B1 AgF(100), AgF-terminated, with AgF beneath by r²SCAN -> γ_surf 0.3 J/m²
Pd₅MnS(101) (space group P4/mmm), Pd-terminated, with Pd and Pd beneath by r²SCAN -> vacuum work function 4.4 eV
AlZnPSe (space group R3m), V_Se by r²SCAN with HSE06 band edges (remark: further charges may be stable) -> unpaired electron number in the q = +2 state 0.00, unpaired electron number in the q = 0 state 0.00, unpaired electron number in the q = -1 state 1, unpaired electron number in the q = -2 state 0.00
Sr2Si5N8 (space group Pmn21), (010) surface, ending in Si over 2 N, from the bulk band edges by HSE06 -> valence band maximum below the vacuum level 4.8 eV
ZrO2 (space group P21/c), Ag migration by the interstitial mechanism, monoclinic, charge +1 by HSE06 -> migration energy (Em) for three-dimensional transport 2.23 eV
TeSe (space group I4/mmm), (001) surface, ending in Se over Te by r²SCAN+rVV10 -> mean tensile surface stress (τ11 + τ22)/2 0.2 N/m
Ni₃Ta₂S₈ (space group Pbam), Mo_Ta, growth conditions most conducive to defect formation by r²SCAN with HSE06 band edges (remark: further charges may be stable) -> E_f(q = +1, EF = E_VBM) -0.23 eV, E_f(q = 0, EF = E_VBM) 0.65 eV, E_f(q = -1, EF = E_VBM) 1.89 eV
Zr₂N₂Se (space group P6₃/mmc) by r²SCAN -> theoretical minimum direct band gap 1.87 eV
B-Ta₂O₅ by r²SCAN with HSE06 band edges -> p-type pinning energy E_pin(p) − E_VBM 1.74 eV, n-type Fermi-level limit below the conduction band edge -0.47 eV
Sc₉Te₂(010) (space group Cmc2₁), terminated by 2 Te, with Sc (out of 3 Sc) and Sc beneath and, on the other side, terminated by 2 Sc (out of 3 Sc), with Sc, 2 Te, Sc, 3 Sc, Sc, Sc, 3 Sc, 3 Sc, Sc, Sc and 3 Sc beneath by r²SCAN -> mean surface energy γ 1.14 J/m², directionally averaged mean tensile surface stress f 0.7 N/m
L12 TiAl3 (space group Pm-3m), dilute Zn solute by r²SCAN (remark: it replaces Al) -> ΔH_soln (at solute saturation) 0.09 eV, misfit volume ΔV -1.8 Å³ per solute atom
pyrite-type CdS2 (space group Pa-3), interstitial H by r²SCAN with HSE06 band edges -> charge-state transition level (+1/-1) referenced to the VBM 0.52 eV, charge-state transition level (+1/-1) under the CBM 1.67 eV